Simulation summary

Fr3ThF7 (Cm) by HSE06 hybrid DFT → theoretical E_gap 7.3 eV
6H-ZnS (P63mc) by HSE06 hybrid DFT → theoretical E_gap 3.4 eV; vs measured: band gap 3.84 eV (6H)
Cu2MgSiSe4 (Pmn21) by HSE06 hybrid DFT → theoretical E_gap 2.1 eV
SrNbO3 (R-3c) by HSE06 hybrid DFT → theoretical E_gap 0.0 eV
Hf3TiO8 (P-1) by GW (G0W0 from r2SCAN) → theoretical E_gap 4.9 eV
FeO (C2/m) by HSE06 hybrid DFT → theoretical E_gap 2.2 eV
TlFeVSe3 (P21/m) by HSE06 hybrid DFT → theoretical E_gap 0.8 eV
BaCrO4 (P21/c) by HSE06 hybrid DFT → theoretical E_gap 4.4 eV; vs measured: BaCrO4 (Pnma): band gap 2.6 eV